trigonal CsKNaP (space group P-3m1), (10-10) surface, 13.5 Å thick layer by DFT-r2SCAN -> average nearest-neighbor distance 3.054 angstrom, slab thickness between the outermost nuclei 17.49 angstrom, shortest interatomic distance 2.718 angstrom
ScAuSnS2Se (space group Cmcm), (010) surface, 7.0 Å film by DFT-HSE06 -> average nearest-neighbor distance 2.488 angstrom, slab thickness between the outermost nuclei 5.435 angstrom, shortest interatomic distance 2.321 angstrom
tetragonal PdAuAgIn (space group I-4m2), (100) surface, 4.2 Å thick layer by DFT-r2SCAN -> average nearest-neighbor distance 2.759 angstrom, slab thickness between the outermost nuclei 2.549 angstrom, shortest interatomic distance 2.751 angstrom
Ge2STe (space group Pmc21), sheet, 1 layer by r²SCAN+rVV10 -> average nearest-neighbor distance 2.492 angstrom, separation of the outermost nuclei along the surface normal 2.659 angstrom, unit-cell parameter a 3.897 angstrom, lattice parameter b 4.544 angstrom
monoclinic Zr8N3O2 (space group C2/m), (110) surface, 11.0 Å thick layer by DFT-r2SCAN -> average nearest-neighbor distance 2.214 angstrom, slab thickness between the outermost nuclei 9.318 angstrom, shortest interatomic distance 2.139 angstrom
monoclinic LaInO3 (space group P21/m), (010) surface, 4.1 Å thick layer by DFT-HSE06 -> average nearest-neighbor distance 2.083 angstrom, slab thickness between the outermost nuclei 2.399 angstrom, shortest interatomic distance 2.021 angstrom
tetragonal Ta5Mo4Co (space group P4/mmm), (110) surface, 6.8 Å thick layer by DFT-r2SCAN -> average nearest-neighbor distance 2.689 angstrom, slab thickness between the outermost nuclei 4.557 angstrom, shortest interatomic distance 2.516 angstrom
AgCu4Zn5 (space group P4/mmm), (110) surface, 8.1 Å film by DFT-r2SCAN -> average nearest-neighbor distance 2.516 angstrom, slab thickness between the outermost nuclei 6.741 angstrom, shortest interatomic distance 2.471 angstrom